When the In_Hf-V_O associate in m-HfO₂ (charge +2, spin 1/2, on the O site with 3 Hf at a mean 2.08 Å, about C1 symmetry, nucleus: O with 2 Hf at 2.19 to 2.27 Å, 1 In at 2.20 Å and 1 O at 2.50 Å, with the most spin) is calculated with DFT-HSE06, the ¹⁷O A-tensor eigenvalue of smallest magnitude is 66.8 MHz, the ¹⁷O A-tensor eigenvalue of intermediate magnitude is 68.6 MHz, the oxygen-17 hyperfine interaction tensor eigenvalue farthest from zero is -285 MHz and the A_iso^core(¹⁷O) is 101 MHz.